Calculated properties

| Crystal | Symmetry | System | Method | Result |
|---|---|---|---|---|
| Pb3S2I2 | - | (110) film, about 12 Å thick (on the ordered crystal's own axes), with Sr for the outermost Pb | HSE | VBM depth below vacuum 6.11 eV |
| CuBiO3 | P21/c | - | HSE | length of lattice vector a 6.301 Å; b 5.190 Å; cell parameter along the c axis 8.774 Å; density ρ 7.608 g/cm³; average nearest-neighbor distance ⟨d_NN⟩ 1.882 Å; interaxial angle β in the conventional cell 102.8 deg |
| Sc3TaNb2C6 | C2/m | (010) surface, 14.3 Å film | GGA-PBEsol | electronic density of states near the Fermi level (within about 0.2 eV) 0.255 states/eV per atom |
| Ni5Cu(11-20) | P-6m2 | 7.4 Å film | GGA-PBEsol | net magnetic moment μ 0.53 μB per atom |